## As for Si in plane 1 (site 1, with 1 Co and 3 Si as neighbours) at a contact of amorphous Co0.50Si0.50 on Si, sample 2
a tunnelling model on r2SCAN (VASP, relaxed, force limit: 0.01) results
log10 of the contact resistivity in Ω cm²: -9.08

## gallium replacing silicon at site 1 (surrounded by 1 Ge and 3 Si) in atomic layer 4 of sample 3 of an amorphous Ti0.50(Si,Ge)0.50 contact on Si0.5Ge0.5
a tunnelling model on r2SCAN (VASP, relaxed) results
log10 of the contact resistivity in Ω cm²: -9.38

## Sb-on-Si defect in atomic layer 3 (site 4, next to 4 Si atoms) of the Si/amorphous Ti0.62Si0.38 junction, sample 2
a tunnelling model on r2SCAN (VASP, relaxed) results
log10 of the contact resistivity in Ω cm²: -9.30

## amorphous Ti0.50Si0.50 contact on Si (wide sample 3) with Se in place of the Si atom at site 2 in the film (adjacent to 4 Ti and 2 Si)
a tunnelling model on HSE06 with spin–orbit coupling results
log10 of the contact resistivity in Ω cm²: -9.27

## Sb for Si in plane 3 (site 1, with 3 Ge and 1 Si as neighbours) at a contact of amorphous Ti0.33(Si,Ge)0.67 on Si0.5Ge0.5, sample 4
a tunnelling model on r2SCAN (VASP, relaxed) results
log10 of the contact resistivity in Ω cm²: -9.29

## substitutional B on Si site 2 (1 Ti and 4 Si neighbors) in layer 1 of the a-Ti0.33Si0.67/Si interface (sample 3)
a tunnelling model on HSE06 with spin–orbit coupling results
log10 of the contact resistivity in Ω cm²: -8.69

## As-on-Si defect in atomic layer 5 (site 1, next to 4 Si atoms) of the Si/amorphous Ti0.50Si0.50 junction, sample 1
a tunnelling model on r2SCAN (VASP, relaxed) results
log10 of the contact resistivity in Ω cm²: -9.58

## selenium dopant on germanium site 17 (surrounded by 5 Ti, 1 Ge and 3 Si) in an amorphous Ti0.50(Si,Ge)0.50 contact layer on Si0.5Ge0.5 (wide sample 3)
a tunnelling model on r2SCAN (VASP, unrelaxed) results
log10 of the contact resistivity in Ω cm²: -9.00